First-principles data

Task: estimate the HISS result for TaNi2Al (space group Fm-3m).
Answer: volume 12.9 Å³ per atom

Task: estimate the SOGGA11 result for tetragonal LiAg2SbS4 (space group I-4, no. 82) (+0.5% uniaxial strain along [110]).
Answer: energy relative to the unstrained structure 0.020 meV atom⁻¹ and uniaxial tensile stress (negative in compression) 0.188 GPa

Q: What does r²SCAN+D4 give for orthorhombic Ga2AlN2P (space group Imm2, no. 44) (+1% biaxial strain in the (100) plane)?
A: The calculated direct gap Eg,dir is 0.526 eV.

Task: estimate the OFR2 result for cubic Ta3Ru (space group Fm-3m, no. 225).
Answer: volume 16.4 Å³ per atom